Calculated properties

According to r2SCAN+rVV10, NaHg2Cl5 (space group P1) has an electron density of states mass of 0.59 m_e, an effective density of conduction states at 300 K of 1.1e+19 per cm³, a distance to the next conduction band of 0.97 eV, a hole mass of 1.4 m_e, a hole density of states mass of 4.9 m_e and an effective density of valence states at 300 K of 2.7e+20 per cm³. According to DFT (r2SCAN), LuCuO2 (space group P63/mmc) has an electron density of states mass of 0.72 m_e, an effective density of conduction states at 300 K of 1.5e+19 per cm³, a distance to the next conduction band of 1.04 eV, a hole mass of 3.4 m_e, a hole density of states mass of 15 m_e and an effective density of valence states at 300 K of 1.4e+21 per cm³.